crystal	symmetry	case	theory	¹¹⁵In nuclear quadrupole coupling constant [MHz]	atomic spin population (Voronoi partitioning) [electrons]
bixbyite In2O3	Ia-3	N on O's site, charge +2, spin 1/2, about C1 symmetry, nucleus: In with 5 O at 2.09 to 2.19 Å, 3.45 Å from the atom with the most spin	DD-PBE0 on HSE06 geometries	290	0.000